Within PET-OMat-S (machine-learned potential), HgZn₃S₂Te₂ (R3m, No. 160) is found to have a minimum optical phonon frequency ω_min at the Γ point (imaginary modes negative) of 20.85 1/cm.